r²SCAN+rVV10 predicts that CoCp2 adsorbed on fluorinated rutile TiO2(110), with 5.2 terminal F and 5.2 bridging F per nm² (coverage 0.87 × 10¹⁴ cm⁻², molecular state) (remark: a self-trapped state could be lower; the gap nearly closes, so it's sensitive to the cell and method; the surface is metastable, as it has a lower form) has a surface distortion energy of 0.58 eV, an adsorbate preparation energy of 0.29 eV, an adsorbate-surface interaction energy E_int at the adsorbed geometry of -3.63 eV and a ΔEc,nl on adsorption (nonlocal dispersion term) of -0.49 eV.
r²SCAN+rVV10 gives AlEt3 adsorbed on aminated monoclinic HfO2(001), with 3.8 bridging NH2 and 3.8 bridging OH per nm² (coverage 0.95 × 10¹⁴ cm⁻², molecular state) (remark: the surface is metastable, as it has a lower form) a surface distortion energy of 0.30 eV, an adsorbate preparation energy of 0.72 eV, an adsorbate-surface interaction energy E_int at the adsorbed geometry of -2.82 eV and a ΔEc,nl on adsorption (nonlocal dispersion term) of -0.67 eV.
r²SCAN+rVV10 predicts that NF3 adsorbate on Si(111) with a complete Si–CH3 termination layer (coverage 0.87 × 10¹⁴ cm⁻², molecular state) has a surface distortion energy of 0.00 eV, an adsorbate preparation energy of 0.00 eV, an adsorbate-surface interaction energy E_int at the adsorbed geometry of -0.15 eV, a ΔEc,nl on adsorption (nonlocal dispersion term) of -0.10 eV, a ΔE_ZPE on adsorption of 0.01 eV and a highest harmonic wavenumber of the adsorbate of 1043 1/cm.